DFT results

CoNi3Si8 (Pm-3m), neutral Co interstitial, 24-atom cell
functional: r2SCAN meta-GGA
DOS within ~0.4 eV of EF: 0.170 states/eV per atom

TaWN2 (Pmm2), hafnium at the tungsten position, biaxial ε∥ = +1% in (010) ∥ {11-20}_hex of the parent lattice, 25% Hf-doped
functional: DFT (PBEsol)
DOS within ~0.4 eV of EF: 0.268 states/eV per atom

Ti2SSe2Te (P-3m1)
functional: DFT-LDA
DOS within ~0.4 eV of EF: 0.631 states/eV per atom

Au4Pb2P3Sb (Cm)
functional: DFT (PBE)
DOS within ~0.4 eV of EF: 0.368 states/eV per atom

Ta2TiC3 (Immm), neutral H interstitial, 30-atom cell
functional: DFT (PBEsol)
DOS within ~0.4 eV of EF: 0.287 states/eV per atom

NbS2, neutral Nb vacancy in a sheet, 36-atom cell
functional: DFT-LDA
DOS within ~0.4 eV of EF: 0.425 states/eV per atom

Li2F (P-3m1), oxygen at the fluorine position, 1 of 9 replaced
functional: PBE+D3(BJ)
DOS within ~0.4 eV of EF: 0.119 states/eV per atom

NaPd3O4 (Pm-3n), cadmium at the sodium position, 1 of 4 replaced
functional: r2SCAN meta-GGA
remark: doubtful
DOS within ~0.4 eV of EF: 0.300 states/eV per atom

Pd4SiGe3 (Pm)
functional: DFT (PBEsol)
DOS within ~0.4 eV of EF: 0.268 states/eV per atom
energy of mixing ΔE_mix (reference states: PdGe and PdSi, both in space group Pnma): 3.448 meV atom⁻¹

Cd3SeTe2 (C2), neutral tellurium-site vacancy, cell size N_atoms = 24
functional: DFT (PBEsol)
remark: doubtful: the average over energy may be far from the value at the Fermi level itself, and can even change the other way
DOS within ~0.4 eV of EF: 0.028 states/eV per atom

PtPdNi2Si2Ge2 (Pm)
functional: LDA (VWN)
DOS within ~0.4 eV of EF: 0.270 states/eV per atom

HfNbCN (R3m), zirconium at the niobium position, 1 of 7 replaced
functional: r2SCAN meta-GGA
DOS within ~0.4 eV of EF: 0.286 states/eV per atom

Co2ZrSi2 (I4/mmm)
functional: DFT (PBE)
DOS within ~0.4 eV of EF: 0.560 states/eV per atom

Nb2W2SSe7 (Pm)
functional: DFT (PBEsol)
remark: doubtful
DOS within ~0.4 eV of EF: 0.373 states/eV per atom

Co2PtNiSi4 (Pm)
functional: DFT (PBE)
DOS within ~0.4 eV of EF: 0.290 states/eV per atom

MoAs2 (I4/mmm), neutral boron interstitial, cell size N_atoms = 27
functional: DFT-LDA
DOS within ~0.4 eV of EF: 0.626 states/eV per atom

WN (P63mc), neutral N vacancy, 36-atom cell
functional: r2SCAN meta-GGA
DOS within ~0.4 eV of EF: 0.647 states/eV per atom

TiMo2ReS8 (Pmm2), P substituting for S (next to 2 Mo and 1 Ti), 1 in 16
functional: optB88-vdW
DOS within ~0.4 eV of EF: 0.467 states/eV per atom

MoSiC2 (P6_3mc), neutral native carbon interstitial, cell size N_atoms = 32
functional: DFT-LDA
DOS within ~0.4 eV of EF: 0.463 states/eV per atom

HfMoCN (P3m1), tin at the molybdenum position, 25% Sn doping
functional: DFT-LDA
DOS within ~0.4 eV of EF: 0.405 states/eV per atom

hcp Zn, cadmium on a lattice site, 1 of 36 replaced
functional: optB88-vdW
DOS within ~0.4 eV of EF: 0.238 states/eV per atom

Zr3WTiC5 (R3m)
functional: r2SCAN+SOC
DOS within ~0.4 eV of EF: 0.225 states/eV per atom

CaPdPb (P-62m), neutral palladium-site vacancy (next to 3 Ca and 6 Pb), cell size N_atoms = 27
functional: r2SCAN meta-GGA
DOS within ~0.4 eV of EF: 0.454 states/eV per atom

Li2CdSiGe2 (R3m), zinc at the lithium position (site 2 of 2), 1 of 8 replaced
functional: optB88-vdW
DOS within ~0.4 eV of EF: 0.237 states/eV per atom